Formula & Case & Functional & Remark & Result \\
\hline
a-HfO$_{2}$ with OH coverage of 6.7 nm⁻² & N atom (bonded to 2 C) of intact adsorbed 1,2,4-triazole, 0.84 nm⁻² coverage & r²SCAN ΔSCF on r²SCAN+rVV10 geometries & its lab check passed, but had no case like this; one small patch, and a learned potential made the glass & core-level N 1s binding energy (from the vacuum level of the adsorbate-free surface, calibrated to one measured line) 404.19 eV \\
α-cristobalite SiO2(101) with 4.9 single silanols per nm² & C atom (in C12H15Hf; bonded to 3 H and C; one of 2 alike) of the adsorbed product of the step O-Hf(MeCp)2(OMe)* → O-HfH(MeCp)2* + H2C=O (earlier: Hf(MeCp)2Me(OMe) binds at O-H and loses Me as CH4), coverage 0.61 per nm² & HSE06 ΔSCF on r²SCAN+rVV10 geometries & not checked against measurements; the product may have lower forms & core-level C 1s binding-energy shift (relative to C bonded to 3 H and C in gaseous Hf(MeCp)2Me(OMe)) 0.20 eV \\